Simulation summary

With revPBE+D3, we obtain for EuPd2Si2 (space group I4/mmm) (remark: in its own antiferromagnetic order) a magnetic moment of 0.0 Bohr magnetons per atom.
With vdW-DF2, we obtain for orthorhombic KV4O10 (space group Cmcm, no. 63) a magnetic moment of 0.1 Bohr magnetons per atom.
With LAK, we obtain for h-yttrium manganite (space group P63cm, no. 185) a magnetic moment of 0.3 Bohr magnetons per atom. Experimentally, YMnO3 (hexagonal, P63cm) has a saturation moment per atom of 0.04 μB (in a saturating field, average per Mn over oxygen-deficient strained film on Al2O3 with coexisting ferromagnetic and antiferromagnetic regions, SQUID magnetometry).
Calculations on tetragonal ruthenium(IV) oxide (space group P42/mnm, no. 136) with HSE06+D3 (remark: in its own antiferromagnetic order) yield a magnetic moment of 0.0 Bohr magnetons per atom.
Calculations on monoclinic LiCrGe2O6 (space group P21/c, no. 14) with hybrid DFT (HSE06) yield a magnetic moment of 0.3 Bohr magnetons per atom.
Calculations on TiB (space group Pnma) with r²SCAN+rVV10 yield a magnetic moment of 0.0 Bohr magnetons per atom.
Calculations on tetragonal europium(II) tungstate (space group I41/a, no. 88) with B3LYP yield a magnetic moment of 1.2 Bohr magnetons per atom.
With revPBE, we obtain for orthorhombic thorium sesquisulfide (space group Pnma, no. 62) a magnetic moment of 0.0 Bohr magnetons per atom.
With r²SCAN+rVV10, we obtain for orthorhombic gadolinium scandate (space group Pnma, no. 62) (remark: in its own antiferromagnetic order) a magnetic moment of 0.0 Bohr magnetons per atom.
With HSEsol, we obtain for hexagonal TaFe2 (space group P63/mmc, no. 194) a magnetic moment of 1.6 Bohr magnetons per atom.
With PBE0, we obtain for tetragonal Pb2MnO4 (space group P-421c, no. 114) (remark: in its own antiferromagnetic order) a magnetic moment of 0.0 Bohr magnetons per atom.
Calculations on hexagonal CeNi2Al3 (space group P6/mmm, no. 191) with hybrid DFT (HSE06) yield a magnetic moment of 0.2 Bohr magnetons per atom.
With DFT (r2SCAN), we obtain for pyrochlore Cd2Re2O7 (remark: in its own antiferromagnetic order) a magnetic moment of 0.0 Bohr magnetons per atom.
Calculations on GdCd4O(BO3)3 (space group Cm) with revPBE (remark: in its own antiferromagnetic order) yield a magnetic moment of 0.0 Bohr magnetons per atom.
With r²SCANh, we obtain for KEuPSe4 (space group P21/m) a magnetic moment of 1.0 Bohr magnetons per atom.
Calculations on cubic Ni2TiSn (space group Fm-3m, no. 225) with AM05 yield a magnetic moment of 0.0 Bohr magnetons per atom.